Calculated properties

Crystal  Symmetry  System  Theory  Aluminum-27 nuclear quadrupole coupling eQV_zz/h [MHz]  Voronoi spin population of the atom [electrons]
corundum (Al2O3)  -  substitutional Hf impurity at the Al site complexed with a substitutional La impurity at the Al site, charge 0, spin 1/2, about C3 symmetry, nucleus: Al with 6 O at 1.82 to 1.99 Å, 2.89 Å from the atom with the most spin, mean of 3 alike  PBEsol on HSE06 geometries  4.02  0.003
wurtzite AlN  P63mc  substitutional Y impurity at the Al site complexed with a N interstitial, charge 0, spin 1/2, about Cs symmetry, nucleus: Al with 4 N at 1.90 to 1.92 Å, 2.96 Å from the atom with the most spin  PBEsol on HSE06 geometries  2.08  -0.001